First-principles data

According to DFT-r2SCAN, a-(Ta2O5)0.575(TiO2)0.425 (remark: a learned potential made the glass) has an ε_s of 21.5.
At the DFT-r2SCAN level, a-Si0.65Ba0.35O0.582N0.712 (remark: a learned potential made the glass) shows an ε_s of 11.7.
At the DFT-r2SCAN level, amorphous Hf46Al32Si22 oxynitride with 23% N (remark: a learned potential made the glass) shows an ε_s of 12.9.
According to DFT-r2SCAN, a-Al0.61Mg0.39O0.56N0.497 (remark: a learned potential made the glass) has an ε_s of 11.3.
According to DFT-r2SCAN, a-(ZrO2)0.693(Y2O3)0.136(HfO2)0.17 (remark: a learned potential made the glass) has an ε_s of 22.6.
At the DFT-r2SCAN level, a-Si0.66Al0.17Y0.17O1.073N0.505 (remark: a learned potential made the glass) shows an ε_s of 8.10.
According to DFT-r2SCAN, amorphous Al86La14 oxide (remark: a learned potential made the glass) has an ε_s of 10.5.
According to DFT-r2SCAN, a-(In2O3)0.515(SnO2)0.394(WO3)0.091 (remark: a learned potential made the glass) has an ε_s of 16.5.
According to DFT-r2SCAN, a-(HfO2)0.53(SiO2)0.27(MgO)0.2 (remark: a learned potential made the glass) has an ε_s of 13.5.
According to DFT-r2SCAN, a-Y0.61Hf0.23Al0.16O0.893N0.481 (remark: a learned potential made the glass) has an ε_s of 18.9.
At the DFT-r2SCAN level, a-(ZrO2)0.592(Sc2O3)0.191(Ta2O5)0.125(MgO)0.092 (remark: a learned potential made the glass) shows an ε_s of 20.2.
At the DFT-r2SCAN level, amorphous Si oxynitride with 76% N (remark: a learned potential made the glass) shows an ε_s of 7.39.